First-principles data

According to r²SCAN, melt-quenched amorphous W₃₂Mo₂₈B₄₀ (remark: a learned potential made the glass) has a density of 12.39 g/cm³, a mean coordination of 11.2, a mean bond length of 2.572 Å and a formation energy of -0.0239 eV/atom. At the r2SCAN+rVV10 level, glassy Si₀.₅₅Al₀.₃B₀.₁₅O₀.₇₆₂N₀.₆₇₆ (remark: a learned potential made the glass) shows a density of 2.704 g/cm³, a Young's modulus of 148 GPa, a mean coordination of the cations of 3.90, a mean bond length of 1.705 Å and a formation energy of -2.00 eV/atom. At the r²SCAN level, amorphous Fe50Co36B14 (remark: a learned potential made the glass) shows a density of 7.869 g/cm³, a mean coordination of 12.5, a mean bond length of 2.488 Å and a formation energy of 0.0346 eV/atom. At the r2SCAN+rVV10 level, glassy (Ta₂O₅)₀.₅(La₂O₃)₀.₂₅(Nb₂O₅)₀.₂₅ (remark: a learned potential made the glass) shows a density of 6.523 g/cm³, a Young's modulus of 82.3 GPa, a mean coordination of the cations of 6.15, a mean bond length of 2.139 Å and a formation energy of -3.19 eV/atom.